Formula	Symmetry	Case	Theory	Density of states within about 0.4 eV of the Fermi energy [states/eV per atom]
LaWO4	C2/c	+2% biaxial strain in the (010) plane, other dimensions held	rMS-RPBEl	0.464